First-principles data

When Os replacing Ga in IGZO (InGaZnO₄) (P2/m) (ordered-cation model, ground-state structure for each q) is calculated with hybrid DFT (HSE06) (remark: the spin is unsure; not checked against measurements), the E(2+/1+) - E_VBM is 1.98 eV, the pressure derivative of the (+2/+1) level position above the valence-band maximum is -23 meV/GPa and the pressure coefficient of EC − ε(+2/+1) is 46 meV/GPa.
When a free-standing HfO₂ slab (parent phase: monoclinic P21/c, orientation: (1̄01), cation layers: 8) (1 NH₃ adsorbed on each surface per 35 Å² cell) is calculated with r²SCAN on r²SCAN+rVV10 geometries (remark: not checked against measurements), the surface energy per unit area (mean of both faces, relative to the crystal and free NH3 at 0 K) is 1.0 J/m2, the E − E_ref (ref.: bulk monoclinic P21/c with isolated NH₃ at 0 K) is 279.5 meV per cation and the adsorption energy per NH₃ relative to the bare film (negative if favorable) is -1.262 eV.